{"formula": "aqueous [In(HCO3)(OH)(H2O)4]⁺", "case": "octahedral, singlet, ligand bound by 1 O, protonated at O; ligand, in any protonation state: carbonate", "xc": "B3LYP-D4/C-PCM with 12 explicit outer waters", "average In–O(ligand) bond length [Å]": 2.167, "mean bond length ⟨In–OH⟩ [Å]": 2.110, "mean In–O(H2O) bond length [Å]": 2.230, "nHB donated to outer-shell waters": 8, "count of accepted hydrogen bonds from outer-sphere water": 5}